Calculated properties

Si, nearest-neighbor Ge_Si–Cl_i pair by HSE → pairing energy (> 0 is attractive) for Ge_Si^0 + Cl_i^1+ -> (Ge_Si-Cl_i)^1+ -0.02 eV, pairing energy (> 0 is attractive) for Ge_Si^0 + Cl_i^0 -> (Ge_Si-Cl_i)^0 -0.03 eV
monoclinic HfO2, nearest-neighbor Sr_Hf–W_Hf pair by PBE0 (remark: the host may rearrange around Sr_Hf–W_Hf(+2); the host may rearrange around Sr_Hf(0)) → pairing energy (> 0 is attractive) for Sr_Hf^0 + W_Hf^2+ -> (Sr_Hf-W_Hf)^2+ 0.43 eV